Computed values

compound, symmetry, case, method, remark, result
Ba1 P1 Ru1(100) surface, P4/nmm, film 8.1 angstroms in thickness, HSE06, -, E_vac − EF 3.0 eV
Al3 N7 Sc4, C2/m, "neutral Al vacancy (site 2 of 2), 42-atom simulation cell", MS-B86bl, "doubtful: the moment doesn't fit the electron count, so bands are partly filled on this k-mesh", total magnetization of the cell 1.522 μ_B; maximum spin magnetic moment on a single atom 0.267 μ_B